First-principles data

compound; space group; system; theory; result
Cu₂OSe; P4̄m2, tetragonal; +1.6% (001) biaxial strain; r²SCAN; "average DOS within approximately ±0.2 eV of the Fermi level 0.439 states/eV per atom; mean magnitude of the group velocity on the Fermi surface 4.722 10⁵ m/s"
NiBi; P6₃/mmc, hexagonal; lattice fixed to that of NiSb; GGA-PBE; "average DOS within approximately ±0.2 eV of the Fermi level 0.516 states/eV per atom; mean magnitude of the group velocity on the Fermi surface 7.022 10⁵ m/s; largest local magnetic moment (spin contribution) 0.000 Bohr magnetons"
In2PSb; R3m; -; GGA-PBE; average DOS within approximately ±0.2 eV of the Fermi level 0.060 states/eV per atom
TiB; Pnma, orthorhombic; +1% (001) biaxial strain; MS2; average DOS within approximately ±0.2 eV of the Fermi level 0.452 states/eV per atom
RuH3; R-3c; -; GGA-PBE; "average DOS within approximately ±0.2 eV of the Fermi level 0.495 states/eV per atom; spin polarization around the Fermi energy -9.79 %; largest local magnetic moment (spin contribution) 0.326 Bohr magnetons"
La₂ScFeO₆; P4/mmm, tetragonal; -; r²SCAN; "average DOS within approximately ±0.2 eV of the Fermi level 0.175 states/eV per atom; spin polarization around the Fermi energy 16.56 %; largest local magnetic moment (spin contribution) 3.710 Bohr magnetons"
ordered W₀.₅Mo₀.₅N; Imm2, orthorhombic; +3.6% (001) biaxial strain; GGA-PBE; "average DOS within approximately ±0.2 eV of the Fermi level 0.595 states/eV per atom; mean magnitude of the group velocity on the Fermi surface 5.315 10⁵ m/s; E(ε) − E(0) 57.11 meV atom⁻¹; average in-plane stress (tensile positive) 23.66 GPa"
SnMoSe4; -; sheet, +2.4% uniaxial strain in its plane, at right angles to a shortest lattice vector, other dimensions held; DFT-LDA; "average DOS within approximately ±0.2 eV of the Fermi level 0.331 states/eV per atom; uniaxial membrane stress (negative in compression) 1.588 N/m"